DFT results

YCo2In (Pmma), Ag substituting for In, 1 in 8; DFT-HSE06 (remark: doubtful); total spin magnetic moment of the cell: 29.2 μB